Computed values

At the DFT-r2SCAN level, V2CoRh9 in P4/mmm shows a V–Rh nearest-neighbor distance of 2.61 Å, a dNN(Rh–Rh) of 2.65 Å and a Co–Rh nearest-neighbor distance of 2.67 Å.

According to DFT-r2SCAN, orthorhombic Ga₂Mg₅ in #72 has a Mg–Ga nearest-neighbor distance of 2.76 Å.